DD-PBE0 on HSE06 geometries gives substitutional In on the Hf site paired with substitutional Zr on the Hf site in monoclinic HfO2 [P21/c, no. 14] (charge 0, spin 1/2, about C1 symmetry, nucleus: Hf with 7 O at 2.05 to 2.24 Å, 2.11 Å from the atom with the most spin) (remark: the isotropic part lacks core polarization) an isotropic ¹⁷⁷Hf hyperfine coupling a of -15.4 MHz and an axial ¹⁷⁷Hf hyperfine coupling b (A∥ = a + 2b) of -0.62 MHz.